Calculated properties

amorphous In-Ga-Zn oxide (In:Ga:Zn = 1:4:1), O atom (bonded to 2 Ga; 3.58 Å from the defect) at interstitial H (charge +1; as a hydroxyl; nearest metals Ga at 2.4 Å, In at 2.7 Å, Ga at 3.0 Å, Zn at 3.1 Å and Ga at 3.4 Å)
functional: r2SCAN
remark: not checked against measurements; a learned potential made the glass; without the cell's charged background, about 0.2 eV higher per unit of positive charge; with the core hole its sign may differ
initial-state chemical shift of the O 1s binding energy from its mean in the defect-free film: -0.32 eV
initial-state O 1s core-level binding energy shift relative to the same atom in the defect-free structure: -0.20 eV

amorphous In-Ga oxide (In:Ga = 1:2), O atom (bonded to 2 In and 1 Ga; 2.17 Å from the defect) at interstitial H (charge +1; as a hydroxyl; nearest metals Ga at 2.4 Å, Ga at 2.5 Å, In at 3.0 Å, Ga at 3.2 Å and Ga at 3.3 Å)
functional: r2SCAN
remark: not checked against measurements; a learned potential made the glass; includes a lasting rearrangement of the glass; without the cell's charged background, about 0.2 eV higher per unit of positive charge; with the core hole its sign may differ
initial-state chemical shift of the O 1s binding energy from its mean in the defect-free film: 0.18 eV
initial-state O 1s core-level binding energy shift relative to the same atom in the defect-free structure: 0.33 eV

non-crystalline Ga-Zn oxide of metal composition Ga:Zn = 1:1, O atom (bonded to 1 Ga and 2 Zn; 3.06 Å from the defect) at interstitial H (charge -1; as H on metal; nearest metals Zn at 1.6 Å, Zn at 1.8 Å, Ga at 2.8 Å, Zn at 2.9 Å and Zn at 2.9 Å)
functional: r2SCAN
remark: not checked against measurements; a learned potential made the glass; usually not the lowest form at this charge; without the cell's charged background, about 0.2 eV higher per unit of positive charge; with the core hole its sign may differ
initial-state chemical shift of the O 1s binding energy from its mean in the defect-free film: -0.81 eV
initial-state O 1s core-level binding energy shift relative to the same atom in the defect-free structure: -0.41 eV

non-crystalline Ga-Zn oxide of metal composition Ga:Zn = 1:5, O atom (bonded to 1 Ga and 2 Zn; 2.54 Å from the defect) at interstitial H (charge -1; as H on metal; nearest metals Zn at 1.6 Å, Zn at 1.7 Å, Zn at 2.8 Å, Zn at 3.1 Å and Zn at 3.2 Å)
functional: r2SCAN
remark: not checked against measurements; a learned potential made the glass; usually not the lowest form at this charge; includes a lasting rearrangement of the glass; without the cell's charged background, about 0.2 eV higher per unit of positive charge; with the core hole its sign may differ
initial-state chemical shift of the O 1s binding energy from its mean in the defect-free film: -0.25 eV
initial-state O 1s core-level binding energy shift relative to the same atom in the defect-free structure: -0.07 eV